crystal & system & theory & remark & barrier height from the adsorbed reactant to the transition state [eV] \\
\hline
HI* → H* + I* on Si-terminated tetragonal MoSi2(112) with 14.5 preadsorbed O atoms per nm² & slab cell with a surface area of 1.24 nm² & rev-vdW-DF2 & this method missed its lab check on clean surfaces' barriers; the surface itself rearranges; the layer has a lower arrangement that the search missed; may include a further rebuilding of the surface & 0.15 \\
the reaction cyclo[CH2CH2CH2CHCHCH]* → chd* + H* on Ru(10-15) & chd: 1,3-cyclohexadiene & optB88-vdW//rev-vdW-DF2 & the same calculation in rev-vdW-DF2 missed its lab check & 0.30 \\